First-principles data

1. B2NAs (Pmn21): PET-OMAD-S (machine-learned potential) formation energy from the elements -0.06 eV atom⁻¹
2. ordered Hg₀.₂₅Zn₀.₇₅Te (R3m): r2SCAN+rVV10 formation energy from the elements -0.42 eV atom⁻¹
3. AlFe₄VSi₂ (R3̄m): RPA@r2SCAN formation energy from the elements -0.43 eV atom⁻¹
4. AlBaSiF (P4/nmm): r2SCAN+D3(BJ)-ATM+SOC formation energy from the elements -1.83 eV atom⁻¹
5. TaZnRhAl (F-43m): r2SCAN+SOC formation energy from the elements -0.37 eV atom⁻¹
6. AlMoNbTi (P4mm): r2SCAN meta-GGA formation energy from the elements -0.32 eV atom⁻¹
7. WYBaKO₆ (F4̄3m): HSE06 hybrid DFT formation energy from the elements -2.83 eV atom⁻¹
8. Ta₂Ca₂O₇ (C2/m): DFT-LDA (remark: doubtful: it includes the strain energy of another functional's geometry) formation energy from the elements -3.36 eV atom⁻¹
9. CdZn₃O₂SeS (P1): SevenNet-0 (machine-learned potential) formation energy from the elements -0.96 eV atom⁻¹
10. K₂SCl₄IBr (I4): r2SCAN+D3(BJ)-ATM+SOC formation energy from the elements -1.14 eV atom⁻¹
11. Pt₅ScSi (P4/mmm): PBEsol+SOC (remark: doubtful: it includes the strain energy of another functional's geometry) formation energy from the elements -0.91 eV atom⁻¹
12. CuLi₄Si (P4/mmm): DFT (PBEsol) formation energy from the elements 0.19 eV atom⁻¹